Simulation summary

We ran HSE06 on the PbSn2Te3 (010) surface (Immm) (film thickness 12.7 Å) and found that its electron affinity χ is 3.39 eV.

When the CdLiPSe4 (100) surface (I-4) (film thickness 9.3 Å) is calculated with HSE06, the electron affinity χ is 3.50 eV.